DFT results

At the HSE06 on r2SCAN geometries level, a Zn atom (bonded to 4 O; 3.61 Å from the defect) at an O vacancy holding one H (charge +1; as H on metal; the missing O was bonded to 2 In and 2 Zn; nearest metals Zn at 2.0 Å, In at 2.3 Å, In at 2.3 Å, Zn at 3.0 Å and Zn at 3.1 Å) in amorphous mixed oxide of indium, gallium and zinc in the atomic proportions 2:1:3 (remark: such values missed their lab check; a learned potential made the glass) shows a C_Q (e²qQ/h) of ⁶⁷Zn of 14.1 MHz.
According to RPBE//rev-vdW-DF2, SiH<sub>2</sub>Cl<sub>2</sub>(ads) → SiH<sub>2</sub>Cl(ads) + Cl(ads) on Si-terminated Mo<sub>3</sub>Si(110), CO-precovered at 3.0 nm⁻² (slab area 1.35 × 10⁻¹⁴ cm² per cell) has a reverse reaction barrier with respect to separately adsorbed products of 0.25 eV, an apparent activation barrier, referenced to the gas-phase reactant of -0.27 eV and a transition-state destabilisation relative to the clean surface, both energies referenced to the gas (positive = less stable) of 0.15 eV.
According to rev-vdW-DF2, the reaction Ru(dmpd)2* → Ru(dmpd)* + dmpd* on Ru(0001) precovered with 1.3 dmpd per nm² (1.59 nm² cell, dmpd: 2,4-dimethylpentadienyl) (remark: this method missed its lab check on clean surfaces' barriers; any barrier to entering the layer is left out; the saddle is mainly another motion than the bond's breaking) has an apparent activation barrier, referenced to the gas-phase reactant of 0.12 eV.
According to r2SCAN+rVV10, an unsupported (101) nanosheet comprising 8 cationic layers of orthorhombic Pca21-ZrO<sub>2</sub> (polar c axis, 1 O adsorbed as peroxide per 37 Å² cell on each surface) (remark: not checked against measurements; includes the effect of the field from its faces' net charge; it may have no barrier to the lower form; only metastable) has an excess stress per surface in the direction of the 5.06 Å cell edge (positive values tensile) of -1.15 N/m, an excess stress per surface transverse to the 5.06 Å cell edge (positive values tensile) of 4.09 N/m and a per-face excess shear stress magnitude along the 5.06 Å cell vector of 0.02 N/m.
According to RPBE//rev-vdW-DF2, scission of surface-bound OCCH<sub>2</sub>CO into surface-bound CH<sub>2</sub>CO and CO on Ir(100) has an E<sub>TS</sub> − E<sub>IS</sub>, with the adsorbed reactant as initial state of 0.38 eV.
According to PBEsol on HSE06 geometries, a Li<sub>Al</sub> center in sapphire (Al<sub>2</sub>O<sub>3</sub>) (charge -1, spin 1/2, about C1 symmetry, nucleus: O with 3 Al at 1.80 to 1.86 Å and 1 Li at 2.23 Å, 2.69 Å from the atom with the most spin) has an isotropic hyperfine parameter a for ¹⁷O of -1.15 MHz, a ¹⁷O dipolar hyperfine coupling T (A∥ = a<sub>iso</sub> + 2T) of -5.54 MHz, a nuclear quadrupole coupling constant of ¹⁷O of 3.49 MHz and a N↑ − N↓ in the atom's Voronoi cell of 0.033 electrons.
According to PBEsol, polar Pca2₁ HfO<sub>2</sub> containing Sr on 6.25% of cation sites together with compensating O-site vacancies on 3.12% of O sites (+2% biaxially strained (111) film, disorder represented by a single Hf<sub>30</sub>Sr<sub>2</sub>O<sub>62</sub> SQS, concerted polarization flip, polar and spacer layers exchanging roles) (remark: the same calculation in r2SCAN+rVV10 missed its lab check; the polar phase is strongly distorted; real films switch at far lower fields) has an intrinsic coercive field from the maximum slope of the switching path, forward of 6.5 MV/cm and an E<sub>c</sub> (intrinsic, max. path slope, backward) of 6.5 MV/cm.
At the r²SCAN level, a near-interface P vacancy, Al<sub>2</sub>O<sub>3</sub> on In-terminated (001) InP (4.9 Å into the InP from interface 2, the lower cation-terminated (001) face of InP against Al2O3, at a site bonded to 4 In) (remark: one site in one model; the same calculation in HSE06 missed its lab check) shows a disproportionation energy U_eff for 2 D^q → D^(q+1) + D^(q−1), q = +2 of -0.65 eV, a disproportionation energy U_eff for 2 D^q → D^(q+1) + D^(q−1), q = +1 of 1.13 eV, a disproportionation energy U_eff for 2 D^q → D^(q+1) + D^(q−1), q = 0 of -0.14 eV and a disproportionation energy U_eff for 2 D^q → D^(q+1) + D^(q−1), q = -1 of 0.77 eV.
At the r2SCAN+rVV10 level, the reaction O-H* + O-Ti(OiPr)3* → (O)2Ti(OiPr)2* + iPrOH (later ligand exchange; following O-H* + Ti(OiPr)4 → O-Ti(OiPr)3* + iPrOH; the grafted Ti is bonded to two O of the surface) on hydroxylated monoclinic HfO<sub>2</sub>(-111) surface with terminal and bridging OH densities of 2.3 and 2.3 nm⁻², respectively (slab model with a 1.31 nm² lateral cell) (remark: this method missed its lab check on barriers; a higher saddle may lie on the way; a lower path may exist) shows an E<sub>a</sub> of 1.41 eV, an E<sub>b</sub>,rev referenced to the adsorbed products of 0.00 eV and an overall energy barrier including desorption (largest rise from any state to a later one) of 2.89 eV.
According to r²SCAN, a free-standing (001) slab, 1.84 nm thick, of PdSi [Pnma] (24 atomic layers, Si termination top and bottom, bulk-truncated d<sub>12</sub>(Si–Pd) = 0.73 Å, 300 K, I ∥ [010], site-projected within atomic spheres) has a ballistic conductance projected onto layer 7 from the top (Pd), normalised to the total of 5.8 %, a ballistic conductance projected onto layer 8 from the top (Si), normalised to the total of 2.3 %, a ballistic conductance projected onto layer 9 from the top (Si), normalised to the total of 2.1 %, a ballistic conductance projected onto layer 10 from the top (Pd), normalised to the total of 5.1 %, a ballistic conductance projected onto layer 11 from the top (Pd), normalised to the total of 5.5 % and a ballistic conductance projected onto layer 12 from the top (Si), normalised to the total of 2.1 %.
At the rev-vdW-DF2 level, the decomposition of SiH<sub>3</sub>CH<sub>3</sub>* to SiH<sub>2</sub>CH<sub>3</sub>* + H* over silicon-terminated NbSi<sub>2</sub>(10-12) with preadsorbed bromine (6.5 atoms/nm²) (slab area 1.53 × 10⁻¹⁴ cm² per cell) (remark: this method missed its lab check on clean surfaces' barriers; the surface itself rearranges) shows a reverse reaction barrier with respect to separately adsorbed products of 0.79 eV and an apparent activation barrier, referenced to the gas-phase reactant of 0.37 eV.
According to ωB97M-V/SMD//B3LYP-D4, the aqueous cleavage of the Y-O bond of Y(OH)2(H2O)-OY(OH)2(H2O) (a cluster model of Y2O3) by HF with H3O⁺ (3 further explicit waters, etchant at 1 mol/L, its parts already together, a path on which the metal first binds the new group) (remark: this method missed its lab check; the metal has fewer neighbors than in many solids, so may react far more easily than its film; the metal may hold too few waters; ωB97M-V's barriers on metals are below measured ones; forms with a further bridge, which can be much lower, were left out) has a gas-phase electronic contribution to the activation free energy at 25 °C of 87.3 kJ mol⁻¹, a ZPE correction to the activation free energy at 25 °C of -2.4 kJ mol⁻¹, a thermal enthalpy contribution to ΔG‡ at 25 °C of -1.6 kJ mol⁻¹ and a −TΔS contribution to ΔG‡ at 25 °C of 2.9 kJ mol⁻¹.
At the r²SCAN level, interstitial C in Ga3AlP4 [P-43m] (an ordered alloy) shows a nearest-neighbor C-P distance (charge state +2) of 1.75 angstrom, a nearest-neighbor C-P distance (charge state +1) of 1.77 angstrom, a nearest-neighbor C-P distance (charge state 0) of 1.70 angstrom and a nearest-neighbor C-P distance (charge state -1) of 1.75 angstrom.
At the RPBE//r2SCAN+rVV10 level, the etch step *TiF2 + HF(g) → *TiF2-F + H (on 1 O) (HF splitting its H-F bond) on fluorinated anatase TiO2(101), with 5.2 terminal F and 5.2 bridging F per nm² (1.16 nm² cell) (remark: not checked against measurements) shows a ΔE<sub>ads</sub> prior to reaction (< 0 when bound) of 0.01 eV and a product energy relative to the separated reactants of 0.98 eV.
According to HSE06 on r2SCAN geometries, a Ga atom (bonded to 5 O; to 4 O without the defect; 3.48 Å from the defect) at an O vacancy (charge +2; the missing O was bonded to 3 Ga; nearest metals Ga at 1.8 Å, Ga at 1.9 Å, Ga at 2.6 Å, Ga at 3.2 Å and Ga at 3.3 Å) in a-GaZnO (Ga:Zn = 5:1) (remark: such values missed their lab check; a learned potential made the glass; includes a lasting rearrangement of the glass) has a ⁷¹Ga quadrupolar coupling constant C_Q of -16.1 MHz.
According to TASK on r2SCAN geometries, GaAlAs<sub>2</sub>:Si (P-4m2, 12.5% of Ga sites, [Si] = 1.4×10²¹ cm⁻³) (ordered-alloy model without spin-orbit coupling, periodic arrangement of neutral dopant atoms, undoped bulk r2SCAN cell dimensions) (remark: the same calculation in HSE06 missed its lab check; the sampled k-points may miss some valleys) has a Fermi energy E<sub>F</sub> above the valence-band maximum (VBM) of 2.434 eV, an electron conductivity effective mass of 0.381 mₑ and an unscreened free-carrier plasma energy of 2.22 eV.
At the harmonic transition-state theory on RPBE//rev-vdW-DF2 level, the reaction Co(EtCp)2* + O* → Co(EtCp)* + cyclo[C(CH2CH3)(O)CHCHCHCH]* on Co(0001) (remark: the program warned about an electronic state; the path may rise further; only an estimate, as no saddle converged) shows a log10 of the forward rate constant in site⁻¹ s⁻¹ at 200 °C and unit coverages of -12.4, a log10 of the forward rate constant in site⁻¹ s⁻¹ at 300 °C and unit coverages of -8.1, a log10 of the forward rate constant in site⁻¹ s⁻¹ at 400 °C and unit coverages of -5.1 and a log10 of the backward rate constant in site⁻¹ s⁻¹ at 300 °C and unit coverages of -6.8.
According to r²SCAN, a Si vacancy defect near the (001) Si/Si<sub>4</sub>O<sub>5</sub>N<sub>2</sub> interface (at a depth of 3.4 Å in the Si from interface 1, site bound to 4 Si, Fermi energy at the Si valence band edge, Si as reference state) (remark: one site in one model; a nearby site is lower; a lower state of another sort isn't counted; not converged with the cell's size; not checked against measurements) has an E<sub>f</sub> (q = -2) of 5.48 eV.
According to r2SCAN+rVV10//rev-vdW-DF2, the surface step Al(Me-amd)Cl2* → AlCl2* + Me-amd* on the Al/Ru-terminated RuAl(110) surface (Me-amd: N,N'-dimethylacetamidinate) (remark: this method puts whole depositions too far uphill; the slab's lower magnetic state isn't used) has an energy change of the surface reaction, each species adsorbed on its own of 0.25 eV.
According to r2SCAN on r2SCAN+rVV10 geometries, a surface Zn atom (bonded to 3 O, and to O of the adsorbate; 1.3 Å below the adsorbate-free surface's top heavy atom) beside intact adsorbed H2O on hydroxylated wurtzite ZnO(0001) (5.6 bridging OH/nm²) (surface concentration Γ = 0.92 nm⁻²) (remark: the slab has an unscreened polarization field; a bond of the surface opens) has an atoms-in-molecules (AIM) charge on Zn in the ground state of 1.29 e and a Bader charge on core-ionised Zn, counting the hole's positive charge of 1.88 e.
According to r2SCAN+rVV10, a gain peak (mostly the symmetric N-H stretch of weakly hydrogen-bonded NH2 bonded to Si; the lower in wavenumber of 2 such) in the infrared difference spectrum (after less before, reacting groups only, field normal to the surface, 20 cm-1 line width) of the step N-H* + Mo(NtBu)2(NMe2)2 → N-Mo(NtBu)2(NMe2)* + HNMe2 on β-Si3N4(0001) with 6.0 NH2 and 6.0 NH per nm² (1.5 nm² cell) (remark: not checked against measurements; the product may have lower forms) has a per-cell gain in infrared absorption intensity, given as that of one equally tall line of 12 km/mol.
According to rev-vdW-DF2, the sublimation 1/2 Hg2(S2CNEt2)4(s) → HgC10H20N2S4(g) (P21/c molecular crystal with 2 formula units in the primitive unit cell) (remark: this method missed its lab check on differences between like compounds; this functional's sublimation energies depend on the pseudopotentials) has an electronic energy change on sublimation (no vibrational terms) of 165.6 kJ mol⁻¹ and a ΔH<sub>sub</sub>(298 K) estimated as ΔE<sub>static</sub> − 2RT of 160.7 kJ mol⁻¹.
At the HSE06 level, Hf-site C near the a-HfO<sub>2</sub>/a-SiO<sub>2</sub> interface (0.1 Å from interface 2 in a-SiO<sub>2</sub>, coordinated by 7 O) (remark: one site in one model; a metastable level; includes a wider rearrangement of the stack; not converged with the cell's size; this method missed its lab check; includes rebonding) shows a Franck–Condon (vertical) transition level from charge -1 to -2, above E<sub>v</sub> of a-HfO<sub>2</sub> of 5.41 eV, a Franck-Condon shift in the final state of the -1 → -2 charge transition of 2.62 eV, a Franck–Condon (vertical) transition level from charge -2 to -1, above E<sub>v</sub> of a-HfO<sub>2</sub> of 0.55 eV, a Franck-Condon shift in the final state of the -2 → -1 charge transition of 2.24 eV and a mass-weighted structural difference between the equilibrium geometries in charge states -1 and -2 of 28.1 amu^½ Å.
According to HSE06, an As<sub>i</sub> center in Bi<sub>3</sub>SbTe<sub>6</sub> [R-3m] (chemically ordered alloy, elemental reservoirs (Δμ<sub>i</sub> = 0 for all species)) (remark: a lower state may be missing; not checked against measurements) has a defect formation enthalpy with the Fermi energy at midgap of 1.70 eV, a ground-state defect charge for E<sub>F</sub> − E<sub>V</sub> = E<sub>g</sub>/2 of 3 e, a defect formation energy at the valence band maximum (q = +3) of 0.62 eV, a defect formation energy at the valence band maximum (q = +1) of 1.48 eV and a defect formation energy at the valence band maximum (q = -1) of 2.36 eV.